Computed values

Crystal & Space group & Method & Remark & Energy of mixing from Cd6SnO8 and Zn6SnO8 in the Fm-3m structure [meV/atom] \\
\hline
orthorhombic ZnCd5SnO8 & Immm & AM05 & doubtful: the cell and its end members may not have kept one structure & 22.18 \\